Formula	Space group	Functional	Remark	Result
ordered CdTe0.25Se0.25S0.5	#121	r2SCAN+SOC	The undoped crystal's own electrons and holes change the coefficient by 10 μV/K or more up to 10¹⁸ per cm³ at 900 K, and the second set's often at heavier doping and lower temperature too. Those values hang on the gap, and on giving electrons and holes the same relaxation time. r2SCAN usually makes a gap too narrow. HSE06 gives these bands a gap of 1.44 eV	Seebeck coefficient S (undoped, DOS scattering, 600 K) -848 μV K⁻¹; Seebeck coefficient S (undoped, DOS scattering, 900 K) -562 μV K⁻¹
CuAuGa2S4	#82	r2SCAN+SOC	The undoped crystal's own electrons and holes change the coefficient by 10 μV/K or more up to 10¹⁹ per cm³ at 900 K, and the second set's often at heavier doping and lower temperature too. Those values hang on the gap, and on giving electrons and holes the same relaxation time. r2SCAN usually makes a gap too narrow. HSE06 gives these bands a gap of 1.59 eV	Seebeck coefficient S (undoped, DOS scattering, 600 K) -631 μV K⁻¹; Seebeck coefficient S (undoped, DOS scattering, 900 K) -404 μV K⁻¹
CuGe2P3	#9	r2SCAN+SOC	The undoped crystal's own electrons and holes change the coefficient by 10 μV/K or more up to 10¹⁸ per cm³ at 300 K, up to 10¹⁹ at 600 K and up to 10²⁰ at 900 K, and the second set's often at heavier doping and lower temperature too. Those values, of which some even have their sign reversed, hang on the gap, and on giving electrons and holes the same relaxation time. r2SCAN usually makes a gap too narrow. HSE06 gives these bands a gap of 0.64 eV	Seebeck coefficient S (undoped, DOS scattering, 300 K) -160 μV K⁻¹; Seebeck coefficient S (undoped, DOS scattering, 600 K) -121 μV K⁻¹; Seebeck coefficient S (undoped, DOS scattering, 900 K) -89 μV K⁻¹
IrSbAs	#14	r2SCAN+SOC	The undoped crystal's own electrons and holes change the coefficient by 10 μV/K or more up to 10¹⁸ per cm³ at 900 K, and the second set's often at heavier doping and lower temperature too. Those values hang on the gap, and on giving electrons and holes the same relaxation time. r2SCAN usually makes a gap too narrow. HSE06 gives these bands a gap of 1.22 eV	Seebeck coefficient S (undoped, DOS scattering, 600 K) -174 μV K⁻¹; Seebeck coefficient S (undoped, DOS scattering, 900 K) 17 μV K⁻¹
α-CaGe2	-	r2SCAN+SOC	The undoped crystal's own electrons and holes change the coefficient by 10 μV/K or more up to 10²⁰ per cm³ at 300 K, up to 10²⁰ at 600 K and up to 10²⁰ at 900 K, and the second set's often at heavier doping and lower temperature too. Those values, of which some even have their sign reversed, hang on the overlap, and on giving electrons and holes the same relaxation time. r2SCAN can close a real gap. HSE06 gives these bands no gap	Seebeck coefficient S (undoped, DOS scattering, 300 K) 26 μV K⁻¹; Seebeck coefficient S (undoped, DOS scattering, 600 K) 59 μV K⁻¹; Seebeck coefficient S (undoped, DOS scattering, 900 K) 58 μV K⁻¹
NdPdBi	#216	HSE	-	Seebeck coefficient S (undoped, DOS scattering, 300 K) 540 μV K⁻¹; Seebeck coefficient S (undoped, DOS scattering, 600 K) 283 μV K⁻¹; Seebeck coefficient S (undoped, DOS scattering, 900 K) 196 μV K⁻¹
keutschite (AgCu2AsS4)	-	r2SCAN+SOC	The undoped crystal's own electrons and holes change the coefficient by 10 μV/K or more up to 10¹⁹ per cm³ at 600 K and up to 10²⁰ at 900 K, and the second set's often at heavier doping and lower temperature too. Those values hang on the gap, and on giving electrons and holes the same relaxation time. r2SCAN usually makes a gap too narrow. HSE06 gives these bands a gap of 1.21 eV	Seebeck coefficient S (undoped, DOS scattering, 300 K) -656 μV K⁻¹; Seebeck coefficient S (undoped, DOS scattering, 600 K) -321 μV K⁻¹; Seebeck coefficient S (undoped, DOS scattering, 900 K) -203 μV K⁻¹
Th2N2S	#164	r2SCAN+SOC	-	Seebeck coefficient S (undoped, DOS scattering, 900 K) -702 μV K⁻¹